Simulation summary

## zinc-blende CdTe (F-43m), Ge on Te's site
DD-RSH-CAM results
shortest Ge–Te bond length, q = +4: 2.78 Å
displacement of Ge from the lattice site in charge state +4: 2.63 Å
shortest Ge–Cd bond length, q = +2: 2.53 Å
displacement of Ge from the lattice site in charge state +2: 1.99 Å
shortest Ge–Cd bond length, q = 0: 2.61 Å
displacement of Ge from the lattice site in charge state 0: 0.80 Å